Simulation summary

Sr₃Hg₂H₄(102) slab (I4/mmm) by r2SCAN → γ_surf 0.5 J/m²
KNa₂As(210) slab (Fm3̄m) by r2SCAN+rVV10 → γ_surf 0.5 J/m²
TlIn₃P₄(331) slab (P4̄3m) by r2SCAN+rVV10 (remark: may be polar) → γ_surf 0.9 J/m²
V6IrSi (Pm-3), (321) surface by r2SCAN → γ_surf 3.0 J/m²
TaVC₂(101̄4) slab (R3̄m) by r2SCAN → γ_surf 1.5 J/m²
Ca2Fe3Sb(PO4)6 (R3), (10-14) surface by r2SCAN+U → γ_surf 0.8 J/m²
CaAs₂O₆(101̄4) slab (P6₃/mcm) by r2SCAN → γ_surf 0.9 J/m²
NH4Ga4F12 (P3m1), (11-20) surface by r2SCAN (remark: perhaps lowered by a distortion) → γ_surf 0.2 J/m²
W₅B₄C₃(101̄0) slab (P6̄m2) by r2SCAN → γ_surf 3.6 J/m²
Ra2SiO4 (Pnma), (011) surface by r2SCAN → γ_surf 0.8 J/m²
trirutile-type NiTa₂O₆(110) slab by r2SCAN+U → γ_surf 1.1 J/m²
Fe₃CoSi₄(21̄1̄1) slab (P3₁) by r2SCAN → γ_surf 2.3 J/m²
SnGeO₄(010) slab (Cmmm) by r2SCAN → γ_surf 1.3 J/m²
Nb₃W(110) slab (Fm3̄m) by r2SCAN → γ_surf 2.5 J/m²
HfO₂(111) slab (Pa3̄) by r2SCAN → γ_surf 1.1 J/m²
Nb12SnGe3 (R-3c), (21-31) surface by r2SCAN → γ_surf 2.0 J/m²
ZnGa₂SnAs₄(110) slab (I4̄2m) by r2SCAN+rVV10 → γ_surf 0.8 J/m²
Ca₃Sc₄O₈(101̄1) slab (R3̄m) by r2SCAN → γ_surf 1.1 J/m²
LiRh₃Ge₆(0001) slab (P3̄m1) by r2SCAN → γ_surf 0.6 J/m²
SrGe8 (P-3m1), (01-11) surface by r2SCAN → γ_surf 0.9 J/m²
Ca₇(CN₂)₃F₈(0001) slab (R3̄m) by r2SCAN → γ_surf 0.4 J/m²
cubic double perovskite Sr₂AlTaO₆(210) slab by r2SCAN → γ_surf 1.6 J/m²
LiTl₂CrF₆(0001) slab (P3̄m1) by r2SCAN → γ_surf 0.3 J/m²
K₃WN₃(111̄) slab (C2/m) by r2SCAN → γ_surf 0.3 J/m²
HoGa₂(0001) slab (P6/mmm) by r2SCAN → γ_surf 1.6 J/m²
HgZnGeS4 (I-4), (103) surface by r2SCAN → γ_surf 0.5 J/m²
Ir₂Ga₂Si(011̄1) slab (P3̄m1) by PBEsol → γ_surf 1.3 J/m²
half-Heusler TaIrGe(331) slab by r2SCAN+rVV10 (remark: may be polar) → γ_surf 2.8 J/m²
ReTcB₄(001) slab (Pmmn) by r2SCAN → γ_surf 3.2 J/m²
Li₂ZnGa(111) slab (F4̄3m) by r2SCAN → γ_surf 0.7 J/m²
ZnBe₃₁O₃₂(112) slab (I4̄m2) by r2SCAN → γ_surf 2.8 J/m²
NbAs₂(201̄) slab (C2/m) by r2SCAN → γ_surf 1.1 J/m²